With optB88-vdW//rev-vdW-DF2, we obtain for the reaction CH2CH* → CH2* + CH* on Si-terminated PtSi(011) (axes b < a < c) (remark: not checked against measurements; the surface itself rearranges) a reaction energy with each species adsorbed separately of 1.41 eV.
Calculations on the etch step H(g) → H (on its neighbour Ge), with the surface's Si-Ge parted (the first reaction of H• near the Si-Ge back bond of (*Ge)2(*GeH)SiH; Ge in place of three of the site's Si neighbours) on dimer-reconstructed Si(100)-(2×1) surface with each dimer atom capped by one H (1.18 nm² slab cell) with rev-vdW-DF2//r²SCAN+rVV10 (remark: not checked against measurements) yield an E(product) − E(separated reactants) of -0.98 eV.
With RPBE//rev-vdW-DF2, we obtain for the reaction AlH2(iPr-amd)* → AlH2* + iPr-amd* on Cu(111) (iPr-amd: N,N'-diisopropylacetamidinate) (remark: this method puts whole depositions too far uphill) a reaction energy with each species adsorbed separately of 2.01 eV.
With optB88-vdW//r²SCAN+rVV10, we obtain for the reaction SiH2I2 → SiH2I* + I* at a full inhibitor layer of aniline (bound by aniline → C6H6N* + ½ H2; 4.5 per nm²) on bare TiN(100) slab (in-plane cell area 1.78 nm²) (remark: not checked against measurements) a ΔE_rxn (separated reactants → adsorbed products) of 0.34 eV.
Calculations on the reaction O-H* + HfCp(OMe)3 → O-Hf(C5H5)(OMe)2* + MeOH (HfCp(OMe)3 = (cyclopentadienyl)trimethoxohafnium) on amorphous TiO2 with 4.1 OH per nm² (1.46 nm² cell) with ωB97M-V//r²SCAN+rVV10 (remark: not checked against measurements; one patch of a glass that a learned potential made) yield a ΔE_rxn (separated reactants → adsorbed products) of -2.57 eV, an energy of the separated products relative to the separated reactants of -1.15 eV and a by-product desorption energy of 1.41 eV.
With r²SCAN+rVV10//rev-vdW-DF2, we obtain for the MoSi2(10-11) surface reaction C2H2* → CHC* + H* (hexagonal crystal structure, Si-terminated slab) (remark: not checked against measurements) a reaction energy with each species adsorbed separately of 0.05 eV.
Calculations on splitting of chemisorbed Ti(C2H5)Cl3 into adsorbed Ti(C2H4)Cl3 and a hydrogen adatom on Al-terminated Al3Ti(110) with RPBE//rev-vdW-DF2 (remark: this method puts whole depositions too far uphill) yield a reaction energy with each species adsorbed separately of 0.53 eV.
Calculations on the surface reaction Al(CH3)2(ads) + RuF5(ads) → Al(CH3)2F(ads) + RuF4(ads) on Al-terminated RuAl(100) with rev-vdW-DF2 (remark: this method puts whole depositions too far uphill) yield a reaction energy with each species adsorbed separately of -2.63 eV.
Calculations on the reaction WCp2* → W(Cp)* + (Cp)* on W(110) with optB88-vdW//rev-vdW-DF2 (remark: this method puts whole depositions too far uphill) yield a reaction energy with each species adsorbed separately of 0.01 eV.
With optB88-vdW//rev-vdW-DF2, we obtain for the TiF* ⟶ Ti* + F* dissociation on the Si-terminated (111) facet of TiSi2 (C54 phase) (remark: this method puts whole depositions too far uphill) a reaction energy with each species adsorbed separately of 1.01 eV.
Calculations on the reaction MoH(Cp)* → MoH* + (Cp)* on Mo(321) with RPBE//rev-vdW-DF2 (remark: this method puts whole depositions too far uphill) yield a reaction energy with each species adsorbed separately of -0.66 eV.
Calculations on the ligand transfer F* + Al(CH3)3 → CH3* + AlF(CH3)2, which hands CH3 to a top Ga atom (originally bonded to 3 F and 2 O; already with 1 CH3 in place of as many F) on fluorinated β-Ga2O3(010), with 11.6 F per nm² (1.37 nm² cell) with rev-vdW-DF2//r²SCAN+rVV10 (remark: not checked against measurements; the surface is metastable, as it has a lower form) yield a net reaction energy including product desorption, relative to the separated reactants of 0.21 eV and a reaction energy with the surface in its lowest-energy configuration found, separated reactants to separated products of 0.03 eV.